First-principles data

| crystal | space group | functional | result |
|---|---|---|---|
| Cr2SeSBr2 | #25 | HSE06 | calculated band gap 1.36 eV |
| Nb5Sb2Te2 | #12 | r²SCAN | volume 21.9 Å³ per atom |
| CaCs3F5 | #71 | r²SCAN | volume 23.0 Å³ per atom |
| W2InLiO8 | #15 | HSE06 | calculated band gap 4.62 eV |
| CaCu | P63/mmc | r2SCAN+rVV10 | volume 26.2 Å³ per atom |
| TaKB2O6 | #46 | a learned potential, harmonic, on a structure that the potential relaxed and DFT didn't | lowest optical phonon at Γ (negative if imaginary) by a learned potential -100 cm⁻¹; highest phonon at Γ without the LO shift by a learned potential 1459 cm⁻¹; lowest phonon among the waves that double the cell (negative if imaginary) by a learned potential -102 cm⁻¹; most imaginary phonon (negative, or 0 if there is none) by a learned potential -102 cm⁻¹; top of the phonon spectrum by a learned potential 1594 cm⁻¹ |
| CuTmLi3O4 | #2 | GGA-PBEsol | volume 10.2 Å³ per atom |
| SrPd2Ag3 | Imm2 | r²SCAN | energy of formation -0.30 eV per atom |
| RuCeBN | #129 | r²SCAN | density 8.25 g/cm³; cohesive energy 6.37 eV/atom; states at Fermi level 0.917 per eV per atom |
| Ni2GaAl | Fm-3m | GGA-PBEsol | resistivity at 300 K of a square wire 8 nm wide 18.4 μΩ cm |
| rocksalt NaBr | - | r2SCAN+rVV10 | share of the heat-carrying phonons' scattering that is by four-phonon collisions at 300 K by the Boltzmann equation in r2SCAN 25 %; lattice thermal conductivity in its best direction at 300 K by the Boltzmann equation in r2SCAN 3.72 W/(m K) |
| Mo2AlKO8 | #148 | G₀W₀@r2SCAN, before the exciton | calculated band gap by G0W0, before the exciton 6.78 eV |
| TaZr3CN3 | #123 | r²SCAN | calculated band gap 0.00 eV |
| Pd4Mg3Sb4 | #215 | GGA-PBEsol | density 6.86 g/cm³; states at Fermi level 0.51 per eV per atom |
| CdLi2SiTe4 | #111 | HSE06 | calculated band gap 1.28 eV |
| ZrCu2Br6 | #147 | r2SCAN+rVV10 with independent particles and HSE06's gap | electronic permittivity by independent particles 4.89; spread of the onset of absorption between polarisations 0.04 eV; limiting solar efficiency of a film 500 nm thick 7.0 %; absorption coefficient at 589 nm 0.00 per μm |